Calculated properties

## Sc2KF7 [Cmmm], K self-interstitial
r²SCAN with HSE06 band edges results
remark: further charges may be stable
emission width at 300 K (hole capture at charge 0): 0.79 eV

## AlZnY [P63/mmc], (0001)-oriented surface, top layer ZnAl, then Y and, on the other side, top layer Y, then ZnAl
DFT-r2SCAN results
mean surface energy: 1.34 J/m²
mean tensile surface stress averaged over directions: 0.4 N/m

## AlCo2Ho6 [Immm], (011)-oriented surface, top layer Al, then Ho
DFT-r2SCAN results
work function: 3.4 eV

## columbite-type zinc metavanadate, Cl-on-O substitution, 8d site (0.08, 0.12, 0.6)
DFT-HSE06 results
transition level above valence band (+1/0): 2.02 eV
transition level below conduction band (+1/0): 1.49 eV

## chalcopyrite AgGaS2 [I-42d], Ga on S's site
r²SCAN with HSE06 band edges results
remark: further charges may be stable
emission width at 300 K (hole capture at charge 0): 0.29 eV

## LaZnPO [P4/nmm], Li on Zn's site
DFT-HSE06 results
transition level above valence band (0/-1): 0.02 eV
transition level below conduction band (0/-1): 1.42 eV

## Sr4Se3S [P4/mmm], S vacancy
r²SCAN+rVV10 with HSE06 band edges results
remark: further charges may be stable
unpaired electrons (charge +2): 0.00
unpaired electrons (charge +1): 1
unpaired electrons (charge 0): 0.00

## Ta9Co2S6 [P-62m], Al at infinite dilution
DFT-r2SCAN results
remark: it replaces Co; with a chemical potential of -0.43 eV for the replaced atom
heat of solution from its element: -0.20 eV

## PtNiSc2C [P4/mmm], neutral Ni vacancy, Ni-rich conditions
DFT-r2SCAN results
unrelaxed formation energy: 2.83 eV
change of net moment: 0.0 μB

## rutile titanium dioxide [P42/mnm], C interstitial defect
DFT-HSE06 results
zero phonon line (hole capture at charge +3): 2.96 eV
relaxation energy (hole capture at charge +3): 1.02 eV
mean phonon energy (hole capture at charge +3): 86 meV
lower bound on the Huang Rhys factor (hole capture at charge +3): 11.9
classical barrier to nonradiative capture (hole capture at charge +3): 0.92 eV
emission peak if radiative (hole capture at charge +3): 1.93 eV

## zincblende Si0.5Ge0.5, complex of a P-on-Ge substitution and a P-on-Ge substitution, ordered alloy
DFT-HSE06 results
remark: P_Ge–P_Ge(0) can rearrange into a lower defect; P_Ge–P_Ge can rearrange into a lower defect
transition level above valence band (+1/0): 1.08 eV
transition level below conduction band (+1/0): 0.02 eV

## Sn2NdBaS6 [Pmc21], (011)-oriented surface, top layer 1.5 S (out of 2 S), then S and, on the other side, top layer 0.5 S (out of 2 S), then 2 S and S
DFT-r2SCAN results
mean surface energy: 0.61 J/m²
mean tensile surface stress averaged over directions: 0.2 N/m